Task: estimate the r²SCAN+U result for monoclinic Cs3 O6 Sr2 U1 (C2/m).
Answer: distance to the next valence band of its spin 1.42 eV and distance to the valence top of the other spin 1.36 eV

Q: What does r²SCAN+U give for NiMoO4·H2O (C2/c)?
A: The distance to the next valence band of its spin is 0.27 eV.

Q: What does DFT-r2SCAN give for monoclinic Na2 Np1 Rh2 S6 (C2/m)?
A: The distance to the next valence band of its spin is 0.12 eV.

Q: What does r²SCAN+U give for trigonal Ni1 O6 Pb1 U1 (P312)?
A: The distance to the next valence band of its spin is 0.02 eV.

Q: What does DFT-r2SCAN give for RbRuO4 (I41/a)?
A: The distance to the next valence band of its spin is 2.36 eV.

Task: estimate the r²SCAN+rVV10 result for NiAl2Se4 (R-3m).
Answer: distance to the next valence band of its spin 0.00 eV

Q: What does DFT-r2SCAN give for trigonal Ir1 O6 Te1 Zn1 (P-31c)?
A: The distance to the next valence band of its spin is 0.00 eV.

Task: estimate the r²SCAN+rVV10 result for K2TlRuBr6 (P-1).
Answer: distance to the next valence band of its spin 0.05 eV

Q: What does r²SCAN+rVV10 give for orthorhombic Gd2 Te3 (Pnma)?
A: The distance to the next valence band of its spin is 0.20 eV.

Task: estimate the r²SCAN+U result for CeP5O14 (Pmna).
Answer: distance to the next valence band of its spin 0.00 eV and distance to the valence top of the other spin 2.91 eV

Q: What does r²SCAN+rVV10 give for monoclinic La2 Na3 Pu1 Se6 (C2/m)?
A: The distance to the next valence band of its spin is 0.09 eV and the distance to the valence top of the other spin is 1.04 eV.

Q: What does r²SCAN+U+rVV10 give for tetragonal Cl5 In3 Mn1 (I4/mcm)?
A: The distance to the next valence band of its spin is 0.00 eV.